We ran HISS on the (111) surface of Hf6In2S (space group Fm-3m) (15.8 Å film) and found that its calculated band gap Eg is 0.00 eV.

We ran MS-PBEl on a Ge-on-Ti substitution in C15 TiCo₂ (1 in 8) and found that its electronic density of states near the Fermi level (within about 0.4 eV) is 0.865 states/eV per atom, its spin polarization P close to the Fermi level is -20.02 %, its total magnetization of the cell is 15.13 Bohr magnetons and its maximum spin magnetic moment on a single atom is 1.233 Bohr magnetons.

We ran HSE06 on a P-on-C substitution (site 1 of 3) in Si₄C₃Ge (space group Pmn2₁) (1 in 12) and found that its electronic density of states near the Fermi level (within about 0.4 eV) is 0.111 states/eV per atom.

We ran r2SCAN+D3(BJ) on an Au-on-Mg substitution in calcium magnesium oxide Ca₃MgO₄ (space group Pmmm) (1 in 4) and found that its energy of substitution is 5.70 eV.

When the (100) face of barium nickel zinc arsenide BaNiZnAs₂ (space group I4̄m2) (8.2 Å film) is calculated with GGA-PBEsol, the electronic density of states near the Fermi level (within about 0.2 eV) is 0.518 states/eV per atom.

When an I-on-Te substitution in VPt₂Se₄Te₂ (space group C2/m) (1 in 6) is calculated with rVV10, the electronic density of states near the Fermi level (within about 0.4 eV) is 0.550 states/eV per atom, the spin polarization P close to the Fermi level is 50.50 %, the total magnetization of the cell is 5.143 Bohr magnetons and the maximum spin magnetic moment on a single atom is 1.706 Bohr magnetons.

When a Mo-on-Al substitution (site 3 of 3) in WAl₅ intermetallic (space group P6₃22) (1 in 30) is calculated with r2SCAN+SOC (remark: doubtful: it includes the strain energy of another functional's geometry), the energy of substitution is 0.67 eV.

When a Ga-on-Sn substitution in ZrSnS₃Se (space group Pmn2₁) (1 in 4) is calculated with rVV10, the calculated E_gap (HOMO-LUMO) is 0.000 eV.